rock-salt TiN (space group Fm-3m), (110) surface, 10.3 Å film
functional: r2SCAN meta-GGA
remark: doubtful: it includes the strain energy of another functional's geometry
E$_{surf}$: 2.98 J m-2